Within LDA, monoclinic Pb2 S1 Se7 Sn6 [Cm] (remark: doubtful: it includes the strain energy of another functional's geometry) is found to have an alloy formation enthalpy from the Pm parent compounds PbSn$_{3}$S$_{4}$ and PbSn$_{3}$Se$_{4}$ of 4.434 meV/atom.